Within HSE06, orthorhombic ZrTi<sub>2</sub>MoZn<sub>2</sub> (space group Cmmm) (uniaxial strain ε = +1.5% along [001]) is found to have a density of states within about 0.2 eV of the Fermi energy of 0.713 states/eV per atom, a strain energy E<sub>s</sub> of 1.310 meV atom⁻¹ and a uniaxial stress σ (positive in tension) of 1.410 GPa.
Within WC, orthorhombic Pt<sub>5</sub>Zn<sub>3</sub> (space group Cmmm) (uniaxial strain ε = +1% along [001]) is found to have a density of states within about 0.2 eV of the Fermi energy of 0.533 states/eV per atom.
orthorhombic YCrFeCoC (space group Pmmm) (under biaxial strain of -3% in the (001) plane) was studied in HSE06, where its density of states within about 0.2 eV of the Fermi energy equals 0.415 states/eV per atom, its spin polarisation near the Fermi level equals -43.85 % and its largest local magnetic moment (spin contribution) equals 2.413 Bohr magnetons.
Within r2SCAN, WRuCoSi3 (space group Pmm2) is found to have a density of states within about 0.2 eV of the Fermi energy of 0.410 states/eV per atom.
Within PBEsol, orthorhombic YPd<sub>2</sub>Zn (space group Pmma) is found to have a density of states within about 0.2 eV of the Fermi energy of 0.478 states/eV per atom.
Within r2SCAN, rhombohedral Zr<sub>2</sub>Ta<sub>3</sub>Cr (space group R-3m) (in the Zr<sub>2</sub>V<sub>3</sub>Cr lattice) is found to have a density of states within about 0.2 eV of the Fermi energy of 1.129 states/eV per atom.
Within r2SCAN, orthorhombic Pd<sub>2</sub>B (space group Pnnm) (under biaxial strain of +2.25% in the (001) plane) is found to have a density of states within about 0.2 eV of the Fermi energy of 0.269 states/eV per atom, a strain energy E<sub>s</sub> of 9.865 meV atom⁻¹ and a mean biaxial stress (tension positive) of 5.442 GPa.
Within PBEsol, LaPt4CuGa2 (space group R-3m) is found to have a density of states within about 0.2 eV of the Fermi energy of 0.396 states/eV per atom.
Within MS1, Mn6ZnSnN2 (space group P4/mmm) is found to have a density of states within about 0.2 eV of the Fermi energy of 0.532 states/eV per atom, a spin polarisation near the Fermi level of -33.56 % and a largest local magnetic moment (spin contribution) of 3.292 Bohr magnetons.
tetragonal FePt<sub>6</sub>Ni (space group P4/mmm) (under biaxial strain of +2% in the (001) plane, other dimensions fixed) was studied in SCAN+rVV10, where its density of states within about 0.2 eV of the Fermi energy equals 0.892 states/eV per atom and its largest local magnetic moment (spin contribution) equals 3.552 Bohr magnetons.
C38-type MnAlGe was studied in WC, where its density of states within about 0.2 eV of the Fermi energy equals 0.536 states/eV per atom, its spin polarisation near the Fermi level equals -50.41 % and its largest local magnetic moment (spin contribution) equals 1.744 Bohr magnetons. Experimentally, it has an ordered moment of 1.7 μB (Cu2Sb type, for Mn, M(I) site).
orthorhombic Ti<sub>3</sub>Ga<sub>3</sub>Al<sub>2</sub> (space group Pmmm) was studied in LDA, where its density of states within about 0.2 eV of the Fermi energy equals 0.534 states/eV per atom.